Calculated properties

LDA (VWN) gives Bi4Te3Se3 [R-3m] (remark: doubtful: it includes the strain energy of another functional's geometry) a ΔE_mix vs. R-3m Bi2Te3 and R-3m Bi2Se3 of 8.920 meV/atom.